DFT results

At the G0W0 with spin-orbit coupling level, Cd4OS3 (I-42m) shows a computed band gap of 1.68 eV.
At the HSE06 level, CdBeS2 (cadmium beryllium sulfide) (Pna2_1) shows a computed band gap of 3.60 eV.
At the an optimally tuned hybrid with spin-orbit coupling level, CsSO2F (P21/m) shows a computed band gap of 8.61 eV.
According to r2SCAN, V3SiC (Cmcm) has a computed band gap of 0.00 eV.